Simulation summary

1. low-density a-InGaZnO4 (ρ = 4.75 g/cm³), Zn atom (bonded to 4 O; 3.73 Å from the defect) at an O vacancy holding one H (charge +1; as H on metal; the missing O was bonded to 2 In and 1 Zn; nearest metals In at 2.1 Å, Zn at 2.5 Å, In at 2.6 Å, Zn at 2.9 Å and Zn at 3.7 Å): LAK on r²SCAN geometries (remark: such values missed their lab check; a learned potential made the glass; the sign means little, as η is near 1) ⁶⁷Zn NQCC (C_Q) -15.9 MHz